Calculated properties

Compound; Space group; System; Method; Lowest optical phonon at the zone centre (negative if imaginary) [cm⁻¹]
cubic Pb7SnS8; Fm-3m, #225; -; SOGGA; 24.35
C10H4Cl4N2O2; C2/c; at 6 GPa; r²SCAN+D3(BJ); 36.85